Calculated properties

EuB2OF6 (P1, No. 1) was studied in r2SCAN+rVV10 (remark: the magnetic order is undecided), where its magnetic moment per atom equals 0.70 μ_B/atom.
TiMn2NiLi2O8 (C2/m, No. 12) was studied in r2SCAN+U, where its volume equals 10.0 Å³ per atom.